Calculated properties

Formula	System	Method	Remark	Result
amorphous In-Ga-Zn oxide (In:Ga:Zn = 3:1:1)	O atom (bonded to 1 In and 2 Ga; 2.47 Å from the defect) at an O vacancy holding one H (charge -1; as H on metal; the missing O was bonded to 2 In and 1 Ga; nearest metals In at 2.0 Å, Ga at 2.2 Å, In at 2.3 Å, In at 3.4 Å and Ga at 3.6 Å)	r2SCAN meta-GGA	such values missed their lab check; a learned potential made the glass; metals trap two of the electrons, and in HSE06 such forms are almost never as stable as charge +1	C_Q(¹⁷O) 4.02 MHz; electric field gradient asymmetry parameter 0.74
amorphous In-Ga mixed oxide with a molar In-to-Ga ratio of 1:2	O atom (bonded to 1 In and 2 Ga at 1.85 to 2.23 Å), defect-free, quenched sample 7	LAK on r²SCAN geometries	such values missed their lab check; a learned potential made the glass	C_Q(¹⁷O) -4.88 MHz
low-density amorphous InGaZnO4 (5.24 g/cm³)	O atom (bonded to 2 In and 2 Zn; 3.78 Å from the defect) at an O vacancy with one H 3.7 Å away (charge -1; as H on metal; the missing O was bonded to 1 In and 2 Zn; the metals nearest to the vacant site are In at 1.7 Å, Zn at 1.8 Å, Zn at 1.9 Å, Zn at 2.5 Å and Zn at 3.2 Å)	LAK on r²SCAN geometries	such values missed their lab check; a learned potential made the glass; metals trap two of the electrons, and in HSE06 such forms are almost never as stable as charge +1	C_Q(¹⁷O) 0.94 MHz
amorphous In-Ga mixed oxide with a molar In-to-Ga ratio of 3:1	O atom (bonded to 4 In; 2.83 Å from the defect) at an O vacancy holding one H (charge +1; as H on metal; the missing O was bonded to 4 In; nearest metals In at 2.2 Å, In at 2.3 Å, In at 2.3 Å, In at 2.4 Å and In at 3.6 Å)	r2SCAN meta-GGA	such values missed their lab check; a learned potential made the glass	C_Q(¹⁷O) -2.00 MHz; electric field gradient asymmetry parameter 0.76
amorphous mixed oxide of indium, gallium and zinc in the atomic proportions 1:3:2	O atom (bonded to 2 Ga and 1 Zn; 2.60 Å from the defect) at an O vacancy with one H 2.5 Å away (charge -1; as H on metal; the missing O was bonded to 2 In, 1 Ga and 1 Zn; the metals nearest to the vacant site are In at 1.8 Å, In at 1.9 Å, Ga at 2.3 Å, Zn at 2.5 Å and Zn at 3.7 Å)	r2SCAN meta-GGA	such values missed their lab check; a learned potential made the glass; metals trap two of the electrons, and in HSE06 such forms are almost never as stable as charge +1	C_Q(¹⁷O) -4.63 MHz; electric field gradient asymmetry parameter 0.79
amorphous mixed oxide of indium, gallium and zinc in the atomic proportions 1:1:4	O atom (bonded to 4 Zn; 3.29 Å from the defect) at an O vacancy holding one H (charge +1; as H on metal; the missing O was bonded to 1 In and 2 Zn; nearest metals Zn at 1.7 Å, Zn at 1.7 Å, Zn at 2.8 Å, In at 3.0 Å and In at 3.3 Å)	LAK on r²SCAN geometries	such values missed their lab check; a learned potential made the glass; includes a lasting rearrangement of the glass	C_Q(¹⁷O) 2.44 MHz
amorphous mixed oxide of indium, gallium and zinc in the atomic proportions 3:1:2	O atom (bonded to 2 In, 1 Ga and 1 Zn; 3.14 Å from the defect) at interstitial H (charge -1; as a hydroxyl; nearest metals Zn at 2.4 Å, Zn at 2.5 Å, Ga at 2.9 Å, Ga at 3.2 Å and In at 3.3 Å)	HSE06 on r²SCAN geometries	such values missed their lab check; a learned potential made the glass; it may ionize in a larger cell; metals trap two of the electrons, and in HSE06 such forms are almost never as stable as charge +1; includes a lasting rearrangement of the glass	C_Q(¹⁷O) -2.60 MHz
Ga2O3 (amorphous)	O atom (bonded to 3 Ga at 1.86 to 1.93 Å), defect-free, quenched sample 8	r²SCAN with semicore states	such values missed their lab check; a learned potential made the glass	C_Q(¹⁷O) 6.14 MHz